{"compound": "a-HfO2/a-SiO2 stack", "system": "O atom (bonded to 1 H at 0.96 Å, 1 Si at 1.71 Å and 1 Hf at 2.24 Å; bonded to the added H; 1.8 Å into the amorphous SiO2 from the interface) at interstitial H (charge +1; 2.3 Å into the amorphous SiO2 from the interface) in a stack", "method": "PBEsol ΔSCF on HSE06 geometries", "remark": "atoms' shifts narrowly missed their lab check; one small model of the interface; includes a wider rearrangement of the stack; atoms move off their sites", "O 1s BE shift vs. the same atom without the defect [eV]": 1.32, "initial-state contribution to the O 1s core-level shift relative to the same atom without the defect [eV]": 0.76, "ΔEB^final(O 1s), screening term only, vs. the same atom without the defect [eV]": 0.56}
{"compound": "α-quartz SiO2", "space_group": "P3221", "system": "F on O's site next to Sn on Si's site, charge +1, atom: O with 1 Si at 1.63 Å and 1 Sn at 1.91 Å, 1.8 Å from the defect", "method": "PBEsol ΔSCF on r2SCAN geometries", "remark": "such values missed their lab check", "O 1s core-level shift (CLS) referenced to the ideal bulk crystal [eV]": 0.53}
{"compound": "ordered Hf0.5Zr0.5O2", "space_group": "Pc", "system": "S_O defect, polar orthorhombic phase, Hf and Zr in alternate (001) planes, charge +2, on the O site with 2 Hf at 2.04 to 2.13 Å and 1 Zr at 2.17 Å, atom: O with 1 S at 1.70 Å, 1 Hf at 2.09 Å and 1 Zr at 2.23 Å, 1.7 Å from the defect", "method": "r2SCAN ΔSCF", "remark": "such values missed their lab check", "O 1s XPS chemical shift vs. the equivalent site in the defect-free crystal [eV]": 2.46, "O 1s XPS chemical shift vs. the mean of all oxygen sites in the defect-free crystal [eV]": 2.24, "O 1s BE shift due to initial-state effects, relative to the same lattice site in the pristine bulk [eV]": 2.52, "screening contribution to the O 1s binding-energy shift with respect to the corresponding site in the pristine crystal [eV]": -0.06}
{"compound": "low-density amorphous structure of InGaZnO4 at 4.75 grams per cubic centimetre", "system": "O atom (neighbours Ga at 1.83 Å (which has 4 O), In at 2.08 Å (5 O), Zn at 2.29 Å (5 O); 3.76 Å from the defect) at an O vacancy holding one H (charge -1; as H on metal; the missing O was bonded to 3 In; nearest metals In at 2.0 Å, In at 2.6 Å, In at 2.9 Å, Zn at 3.1 Å and In at 3.6 Å)", "method": "HSE06 ΔSCF on r2SCAN geometries", "remark": "not checked against measurements; a learned potential made the glass; metals trap two of the electrons, and in HSE06 such forms are almost never as stable as charge +1; without the cell's charged background, about 0.2 eV higher per unit of positive charge", "ΔBE(O 1s) relative to the O mean in the defect-free film [eV]": -0.86}
{"compound": "In-terminated InAs(001)/HfO2 heterostructure", "system": "O atom (bonded to 1 Hf at 2.05 Å and 2 In at 2.10 to 2.13 Å; at the interface) in a stack", "method": "PBEsol ΔSCF on HSE06 geometries", "remark": "atoms' shifts narrowly missed their lab check; one small model of the interface", "O 1s binding energy shift relative to the average inside the amorphous HfO2 [eV]": -0.46, "O 1s binding energy shift without final-state screening, measured from the average line inside the amorphous HfO2 [eV]": 0.12, "final-state term of ΔEB(O 1s) relative to the mean line inside the a-HfO2 [eV]": -0.58}
{"compound": "amorphous indium-zinc oxide (1:1 In:Zn)", "system": "O atom (neighbours Zn at 1.94 Å (which has 4 O), In at 2.09 Å (5 O), In at 2.24 Å (6 O), Zn at 2.27 Å (4 O); 1.68 Å from the defect) at an O vacancy (charge +2; the missing O was bonded to 1 In and 3 Zn; nearest metals Zn at 1.9 Å, In at 2.1 Å, Zn at 2.2 Å, Zn at 3.1 Å and Zn at 3.2 Å)", "method": "LAK ΔSCF on r2SCAN geometries", "remark": "not checked against measurements; a learned potential made the glass; without the cell's charged background, about 0.2 eV higher per unit of positive charge", "ΔBE(O 1s) relative to the O mean in the defect-free film [eV]": 0.69}
{"compound": "monoclinic HfO2(010) sandwiched between W(110) electrodes with 5.6 additional O atoms/nm²", "system": "O atom (bonded to 2 Hf at 2.09 to 2.21 Å and 2 W at 2.17 to 2.23 Å; 1.8 Å into the monoclinic HfO2(010) from the electrode's outer plane) in a stack", "method": "r2SCAN ΔSCF", "remark": "atoms' shifts narrowly missed their lab check; one small model of the interface; the shift's zero is unsure by a few tenths of an eV", "O 1s binding energy shift relative to the average in monoclinic HfO2(010) at 3 to 5.5 Å from the metal [eV]": -0.10}
{"compound": "H-terminated Si0.5Ge0.5(100)-(2×1) (one H per dimer atom)", "system": "O atom (bonded to 2 Si of the surface) of adsorbed atomic O, at a coverage of 0.82/nm²", "method": "PBEsol ΔSCF on r2SCAN+rVV10 geometries", "remark": "not checked against measurements; one random arrangement of the alloy; a bond of the surface opens", "O 1s core-level shift with respect to O bound to 2 H atoms in gaseous H2O [eV]": -4.01}
{"compound": "non-crystalline Al2O3 carrying 7.2 OH per nm² of surface", "system": "O atom (bonded to H and C, and to Al of the surface) of intact adsorbed MeOH, at a coverage of 0.90/nm²", "method": "r2SCAN ΔSCF on r2SCAN+rVV10 geometries", "remark": "not checked against measurements; one small patch, and a learned potential made the glass; the surface is metastable, as it has a lower form", "ΔBE(O 1s) vs. O bonded to H and C in MeOH(g) [eV]": 0.80, "initial-state part of the O 1s shift (relative to O bonded to H and C in gaseous MeOH) [eV]": 2.18, "final-state (screening) part of the O 1s shift (relative to O bonded to H and C in gaseous MeOH) [eV]": -1.38}
{"compound": "amorphous Al2O3 with an orthorhombic Hf0.5Zr0.5O2(100) overlayer", "system": "O atom (bonded to 2 Al at 1.79 to 1.92 Å and 1 Zr at 2.22 Å; 1.0 Å into the amorphous Al2O3 from the interface) in a stack", "method": "PBEsol ΔSCF on HSE06 geometries", "remark": "atoms' shifts narrowly missed their lab check; one small model of the interface; the alloy is an ordered stand-in; includes this model's interface dipole", "O 1s binding energy shift with respect to the average peak position within the orthorhombic Hf0.5Zr0.5O2 [eV]": 0.08, "initial-state part of the O 1s shift (relative to the mean line inside the orthorhombic Hf0.5Zr0.5O2) [eV]": -0.46, "final-state (screening) part of the O 1s shift (relative to the mean line inside the orthorhombic Hf0.5Zr0.5O2) [eV]": 0.54}
{"compound": "amorphous gallium-zinc oxide (5:1 Ga:Zn)", "system": "O atom (neighbours Ga at 1.78 Å (which has 4 O), Ga at 1.79 Å (5 O); 2.93 Å from the defect) at an O vacancy (charge 0; the missing O was bonded to 3 Ga; nearest metals Ga at 1.4 Å, Ga at 1.5 Å, Ga at 2.1 Å, Ga at 3.2 Å and Ga at 3.3 Å)", "method": "LAK ΔSCF on r2SCAN geometries", "remark": "not checked against measurements; a learned potential made the glass", "ΔBE(O 1s) relative to the O mean in the defect-free film [eV]": -1.32}
{"compound": "amorphous indium-zinc oxide (5:1 In:Zn)", "system": "O atom (of those within 4 Å) whose 1s level changes most at interstitial H (charge -1)", "method": "r2SCAN ΔSCF", "remark": "not checked against measurements; a learned potential made the glass; without the cell's charged background, about 0.2 eV higher per unit of positive charge; some sites include a lasting rearrangement of the glass; most sites probably have a lower form", "O 1s core-level shift (CLS) averaged over 8 sites and referenced to the mean O binding energy in the defect-free film [eV]": -0.24, "shift in O 1s core-electron binding energy (ΔCEBE) from the O average of the film without defects, minimum of 8 sites [eV]": -0.63, "O 1s BE shift vs. the defect-free film's O mean (highest of 8 sites) [eV]": 0.15, "mean O 1s core-level binding-energy shift over the 3 sites bonded to 3 In (relative to the O mean in the defect-free film) [eV]": -0.47, "average O 1s binding energy of the 3 sites bonded to 3 In and 1 Zn minus the average for O in the defect-free film [eV]": -0.20}
{"compound": "(0001) face of hexagonal-phase La2O3 after hydroxylation, with OH at an areal density of 10.0 nm⁻²", "system": "surface O atom (bonded to 3 La, and to Mo of the adsorbate; 0.7 Å below the adsorbate-free surface's top heavy atom) beside the adsorbed product of the step O-H* + MoO2Cl2 → O-MoO2Cl* + HCl, at a coverage of 0.83/nm²", "method": "PBEsol ΔSCF on r2SCAN+rVV10 geometries", "remark": "its lab check passed, but had no case like this; one of several forms of this termination; the surface is metastable, as it has a lower form; the substrate's O line converged slowly; the product may have lower forms; a little less sure, as it converged slowly", "O 1s BE shift from the substrate signal [eV]": 1.87}
{"compound": "hydroxylated monoclinic ZrO2(-111) surface (4.5 bridging OH/nm²)", "system": "O atom (bonded to C, and to Zr of the surface; accepting an H bond from O) of intact adsorbed acetylacetone (enol), at a coverage of 0.75/nm²", "method": "HSE06 ΔSCF on r2SCAN+rVV10 geometries", "remark": "not checked against measurements; at best metastable, as a reacted form is lower; a bond of the surface opens", "ΔBE(O 1s) relative to gas-phase acacH (O bonded to C) [eV]": -1.27}
{"compound": "4H-SiC with SiO2 films on its polar faces", "system": "O atom (bonded to 2 Si at 1.61 Å with an angle of 160°; 3.1 Å from the defect's centre; 4.1 Å into the amorphous SiO2 from the interface at the Si face (0001) of 4H-SiC) at a C dangling bond (backed by three Si, a C adatom over a second-layer C) with added F (charge 0; 1.1 Å into the amorphous SiO2 from the interface at the Si face (0001) of 4H-SiC) in a stack", "method": "PBEsol ΔSCF on HSE06 geometries", "remark": "atoms' shifts narrowly missed their lab check; one small model of the interface", "O 1s BE shift vs. the same atom without the defect [eV]": -0.19, "initial-state contribution to the O 1s core-level shift relative to the same atom without the defect [eV]": -0.25, "ΔEB^final(O 1s), screening term only, vs. the same atom without the defect [eV]": 0.06}
{"compound": "ZnO(0001) (wurtzite, hydroxylated, 5.6 bridging OH/nm²)", "system": "O atom (in CH3O3S; bonded to S, and to Zn of the surface; accepting an H bond from O; one of 3 alike) of the adsorbed product of the step OH* + MeSO3H → O3SMe* + H2O, at a coverage of 0.92/nm²", "method": "PBEsol ΔSCF on r2SCAN+rVV10 geometries", "remark": "not checked against measurements; the slab has an unscreened polarization field; the product may have lower forms", "core-level shift (CLS) of O 1s with respect to O bound to S in the free methanesulfonic acid molecule [eV]": -2.32}
{"compound": "adsorbate-free Ir (111) facet", "system": "O atom (bonded to N, and to Ir of the surface) of intact adsorbed N2O, at a coverage of 0.98/nm²", "method": "RPBE ΔSCF on r2SCAN+rVV10 geometries", "remark": "not checked against measurements; at best metastable, as a reacted form is lower", "ΔBE(O 1s) vs. O bonded to N in N2O(g) (adsorbate-free surface work function Φ added) [eV]": -5.85}
{"compound": "amorphous 1:1:2 indium-gallium-zinc oxide", "system": "O atom (neighbours Zn at 1.92 Å (which has 4 O), Zn at 1.97 Å (4 O), Zn at 2.01 Å (4 O), In at 2.29 Å (6 O)), undefected host, quenched structure no. 6", "method": "r2SCAN ΔSCF", "remark": "not checked against measurements; a learned potential made the glass", "ΔBE(O 1s) relative to the O mean in the defect-free film [eV]": -0.12}
{"compound": "metal-insulator-metal stack of monoclinic (010) HfO2 with (001) TiN electrodes", "system": "O atom (bonded to 3 Hf at 2.08 to 2.23 Å; 2.3 Å from the defect's centre; 3.6 Å into the monoclinic HfO2(010) from the electrode's outer plane) at H on O's site (1.8 Å into the monoclinic HfO2(010) from the electrode's outer plane) in a stack", "method": "r2SCAN ΔSCF", "remark": "atoms' shifts narrowly missed their lab check; one small model of the interface; the stack has a lower, rebuilt form", "O 1s BE shift vs. the same atom without the defect [eV]": 0.84}
{"compound": "diamond cubic silicon", "system": "Li_i–O_i center, charge +1, atom: O with 2 Si at 1.65 Å and 1 Li at 1.87 Å, part of the defect", "method": "PBEsol ΔSCF on r2SCAN geometries", "remark": "such values missed their lab check; one k-point can split like atoms by about 0.3 eV", "O 1s core-level shift with respect to the oxygen interstitial in the 0 charge state [eV]": 0.79}
{"compound": "amorphous In-Ga-Zn oxide (In:Ga:Zn = 2:1:1)", "system": "O atom (neighbours In at 2.01 Å (which has 4 O), In at 2.09 Å (5 O), In at 2.12 Å (5 O)), defect-free, quenched sample 1", "method": "HSE06 ΔSCF on r2SCAN geometries", "remark": "not checked against measurements; a learned potential made the glass", "ΔBE(O 1s) relative to the O mean in the defect-free film [eV]": -0.09}
{"compound": "amorphous 2:2:1 indium-gallium-zinc oxide", "system": "O atom (of a hydroxyl; neighbours Ga at 1.88 Å (which has 4 O), In at 2.13 Å (5 O); H at 0.972 Å; 0.97 Å from the defect) at interstitial H (charge -1; as a hydroxyl; nearest metals Ga at 2.3 Å, In at 2.7 Å, Ga at 2.9 Å, In at 2.9 Å and Ga at 2.9 Å)", "method": "LAK ΔSCF on r2SCAN geometries", "remark": "a learned potential made the glass; metals trap two of the electrons, and in HSE06 such forms are almost never as stable as charge +1; without the cell's charged background, about 0.2 eV higher per unit of positive charge", "ΔBE(O 1s) relative to the O mean in the defect-free film [eV]": 2.28}
{"compound": "Al2O3-on-Al0.25Ga0.75N heterostructure with (0001) substrate orientation", "system": "O atom (bonded to 3 Al at 1.78 to 2.00 Å; 6.4 Å from the defect's centre; 5.0 Å into the amorphous Al2O3 from the interface at the Ga face (0001) of Al0.25Ga0.75N) at an O vacancy (charge +1; spin moment 1 μB; 3.2 Å into the amorphous Al2O3 from the interface at the N face (000-1) of Al0.25Ga0.75N) in a stack", "method": "r2SCAN ΔSCF on HSE06 geometries", "remark": "atoms' shifts narrowly missed their lab check; one small model of the interface; the glass has partly ordered; the mean of any spin-split line", "O 1s binding energy shift relative to the average inside the defect-free amorphous Al2O3 [eV]": -0.10}
{"compound": "amorphous 2:1:2 indium-gallium-zinc oxide", "system": "O atom (neighbours Ga at 1.82 Å (which has 4 O), Ga at 1.85 Å (5 O), Zn at 2.10 Å (5 O); 3.34 Å from the defect) at an O vacancy holding one H (charge +1; as H on metal; the missing O was bonded to 2 In and 2 Zn; nearest metals In at 2.1 Å, In at 2.3 Å, Zn at 2.5 Å, Zn at 3.1 Å and In at 3.7 Å)", "method": "LAK ΔSCF on r2SCAN geometries", "remark": "not checked against measurements; a learned potential made the glass; without the cell's charged background, about 0.2 eV higher per unit of positive charge", "ΔBE(O 1s) relative to the O mean in the defect-free film [eV]": -0.15}
{"compound": "amorphous 1:3:2 indium-gallium-zinc oxide", "system": "O atom (of a hydroxyl; neighbours Ga at 1.94 Å (which has 5 O), Zn at 2.00 Å (4 O); H at 0.969 Å; 0.97 Å from the defect) at interstitial H (charge -1; as a hydroxyl; nearest metals Ga at 2.4 Å, Zn at 2.5 Å, In at 3.1 Å, Ga at 3.4 Å and Zn at 3.7 Å)", "method": "LAK ΔSCF on r2SCAN geometries", "remark": "a learned potential made the glass; it may ionize in a larger cell; metals trap two of the electrons, and in HSE06 such forms are almost never as stable as charge +1; without the cell's charged background, about 0.2 eV higher per unit of positive charge", "ΔBE(O 1s) relative to the O mean in the defect-free film [eV]": 1.19}
{"compound": "SiO2/Si(001) stack (structure 3)", "system": "O atom (bonded to 2 Si at 1.56 to 1.75 Å with an angle of 136°; 2.3 Å from the defect's centre; 3.1 Å into the amorphous SiO2 from the interface) at interstitial H (charge -1; 4.5 Å into the amorphous SiO2 from the interface) in a stack", "method": "HSE06 ΔSCF", "remark": "atoms' shifts narrowly missed their lab check; one small model of the interface", "O 1s BE shift vs. the same atom without the defect [eV]": -2.72}
{"compound": "adsorbate-free Ru (0001) facet", "system": "O atom (in C9H10O3Ru; bonded to C and Ru) of reacted tricarbonyl(2,3-dimethylbutadiene)ruthenium (split into C8H10O2Ru (on Ru) and CO (on Ru)), at a coverage of 0.99/nm²", "method": "RPBE ΔSCF on r2SCAN+rVV10 geometries", "remark": "not checked against measurements; other products may be lower", "shift in oxygen 1s binding energy, after addition of the substrate's work function before adsorption, from that of oxygen bonded to carbon in Ru(dmbd)(CO)3 vapour [eV]": -3.55}
{"compound": "a-ZrO2/a-Al2O3 stack", "system": "O atom (bonded to 2 Al at 1.87 to 1.89 Å and 2 Zr at 2.19 to 2.21 Å; 0.4 Å into the amorphous ZrO2 from the interface) in a stack", "method": "PBEsol ΔSCF on HSE06 geometries", "remark": "atoms' shifts narrowly missed their lab check; one small model of the interface", "O 1s binding energy shift relative to the average inside the amorphous ZrO2 [eV]": 0.57, "O 1s binding energy shift without final-state screening, measured from the average line inside the amorphous ZrO2 [eV]": -0.02, "final-state term of ΔEB(O 1s) relative to the mean line inside the a-ZrO2 [eV]": 0.59}
{"compound": "adsorbate-free Mo (110) facet", "system": "O atom (in C5MoO5; bonded to C, and to 3 Mo of the surface) of the adsorbed product of the step Mo(CO)6 → Mo(CO)5* + CO*, at a coverage of 0.89/nm²", "method": "r2SCAN ΔSCF on r2SCAN+rVV10 geometries", "remark": "not checked against measurements; the product may have lower forms", "chemical shift ΔEb of the O 1s photoelectron line against C-bonded O in Mo hexacarbonyl vapour, on adding the substrate's work function before adsorption [eV]": -3.40, "initial-state part of the O 1s shift (relative to O bonded to C in gaseous hexacarbonylmolybdenum, after adding the adsorbate-free surface's work function) [eV]": -0.22, "final-state (screening) part of the O 1s shift (relative to O bonded to C in gaseous hexacarbonylmolybdenum, after adding the adsorbate-free surface's work function) [eV]": -3.18}
{"compound": "bixbyite indium(III) oxide", "space_group": "Ia-3", "system": "Si_In–V_In center, charge -2, on the In site with 6 O at 2.18 Å and the In site with 6 O at 2.13 to 2.23 Å, atom: O with 1 Si at 1.63 Å and 2 In at 2.13 to 2.41 Å, 1.6 Å from the defect", "method": "HSE06 ΔSCF on r2SCAN geometries", "remark": "such values missed their lab check", "O 1s core-level shift (CLS) referenced to the ideal bulk crystal [eV]": -0.25}
{"compound": "bare RuAl(110)", "system": "O atom (bonded to 2 H, and to Ru of the surface) of intact adsorbed H2O, coverage 1.00 per nm²", "method": "RPBE ΔSCF on r2SCAN+rVV10 geometries", "remark": "not checked against measurements", "XPS chemical shift of O 1s vs. O bonded to 2 H in H2O(g) (adsorbate-free surface work function added) [eV]": -1.86}
{"compound": "a-HfO2/a-InGa3Zn2O8 stack", "system": "O atom (bonded to 1 Ga at 1.85 Å, 1 Zn at 1.85 Å and 1 In at 2.08 Å; 6.3 Å into the amorphous InGa3Zn2O8 from the interface) in a stack", "method": "r2SCAN ΔSCF on HSE06 geometries", "remark": "atoms' shifts narrowly missed their lab check; one small model of the interface", "O 1s binding energy shift relative to the average inside the amorphous InGa3Zn2O8 [eV]": 0.06}